DFT results

r2SCAN+rVV10 run on Cs2HgPt in Fm-3m finished: enthalpy of formation = -0.05 eV/atom
r²SCAN run on BaF7Nb in R3 finished: V/N = 13.8 Å3/atom